First-principles data

Task: estimate the r²SCAN result for a Zn atom (bonded to 4 O; 2.31 Å from the defect) at an O vacancy holding two H (charge +2; as one H on metal and a hydroxyl; the missing O was bonded to 1 In and 2 Zn; nearest metals Zn at 1.7 Å, In at 2.1 Å, Zn at 2.5 Å, In at 3.4 Å and In at 3.5 Å) in amorphous indium zinc oxide with an atomic In:Zn ratio of 2:1 (remark: not checked against measurements; a learned potential made the glass; without the cell's charged background, about 0.2 eV higher per unit of positive charge; with the core hole its sign may differ).
Answer: initial-state Zn 1s core-level binding energy shift relative to the Zn average in the defect-free film 0.46 eV and initial-state Zn 1s core-level binding energy shift relative to the same atom in the defect-free structure 0.16 eV

Q: What does r²SCAN give for a Zn atom (bonded to 4 O; 3.54 Å from the defect) at an O vacancy holding one H (charge +1; as H on metal; the missing O was bonded to 3 In and 1 Zn; nearest metals Zn at 1.9 Å, In at 2.1 Å, In at 2.2 Å, In at 2.8 Å and Zn at 3.0 Å) in amorphous mixed oxide of indium, gallium and zinc in the atomic proportions 5:1:3 (remark: not checked against measurements; a learned potential made the glass; without the cell's charged background, about 0.2 eV higher per unit of positive charge; with the core hole its sign may differ)?
A: The initial-state Zn 1s core-level binding energy shift relative to the Zn average in the defect-free film is -0.19 eV and the initial-state Zn 1s core-level binding energy shift relative to the same atom in the defect-free structure is 0.06 eV.

Q: What does r²SCAN give for a Zn atom (neighbours O at 1.91, 1.96 and 2.07 Å; H at 1.60 Å; nearest metal Zn at 2.82 Å; 1.6 Å from the defect) at an O vacancy with one H 2.3 Å away (charge -1; as H on metal; the missing O was bonded to 1 In and 3 Zn; the metals nearest to the vacant site are In at 1.5 Å, Zn at 1.7 Å, Zn at 1.9 Å, Zn at 2.4 Å and Zn at 3.4 Å) in amorphous indium zinc oxide with an atomic In:Zn ratio of 1:1 (remark: not checked against measurements; a learned potential made the glass; it may ionize in a larger cell; metals trap two of the electrons, and in HSE06 such forms are almost never as stable as charge +1; without the cell's charged background, about 0.2 eV higher per unit of positive charge; with the core hole its sign may differ)?
A: The initial-state Zn 1s core-level binding energy shift relative to the Zn average in the defect-free film is 0.41 eV and the initial-state Zn 1s core-level binding energy shift relative to the same atom in the defect-free structure is 0.35 eV.

Q: What does r²SCAN give for a Zn atom (bonded to 5 O; 3.77 Å from the defect) at an O vacancy with one H 2.6 Å away (charge -1; as H on metal; the missing O was bonded to 3 In and 1 Zn; the metals nearest to the vacant site are Ga at 1.7 Å, In at 1.7 Å, In at 2.5 Å, In at 2.9 Å and Zn at 3.2 Å) in amorphous mixed oxide of indium, gallium and zinc in the atomic proportions 4:1:1 (remark: not checked against measurements; a learned potential made the glass; metals trap two of the electrons, and in HSE06 such forms are almost never as stable as charge +1; without the cell's charged background, about 0.2 eV higher per unit of positive charge; with the core hole its sign may differ)?
A: The initial-state Zn 1s core-level binding energy shift relative to the Zn average in the defect-free film is -0.28 eV and the initial-state Zn 1s core-level binding energy shift relative to the same atom in the defect-free structure is -0.04 eV.